Calculated properties

Formula  Symmetry  Method  Result
orthorhombic NaTiF4  #60  r2SCAN+U  titanium 3d occupation number per atom 1.9; occupied Ti 3d band center relative to the valence band maximum -3.49 eV; fluorine 2p occupation number per atom 5.6; occupied F 2p band center relative to the valence band maximum -5.56 eV
hexagonal TiPtAl  #194  r²SCAN  titanium 3d occupation number per atom 2.8; normalized first moment of the occupied Ti 3d projected density of states about EF -2.05 eV; platinum 5d occupation number per atom 9.0; normalized first moment of the occupied Pt 5d projected density of states about EF -4.26 eV; aluminum 3p occupation number per atom 2.5; normalized first moment of the occupied Al 3p projected density of states about EF -3.61 eV
orthorhombic Ga  #63  r²SCAN  gallium 4s occupation number per atom 1.1; normalized first moment of the occupied Ga 4s projected density of states about EF -5.74 eV; gallium 4p occupation number per atom 1.8; normalized first moment of the occupied Ga 4p projected density of states about EF -4.24 eV
rhombohedral Sc3Ni7Zn2  #166  r²SCAN  scandium 3d occupation number per atom 1.9; normalized first moment of the occupied Sc 3d projected density of states about EF -2.27 eV; nickel 3d occupation number per atom 8.9; normalized first moment of the occupied Ni 3d projected density of states about EF -2.03 eV; zinc 3d occupation number per atom 9.9; normalized first moment of the occupied Zn 3d projected density of states about EF -7.57 eV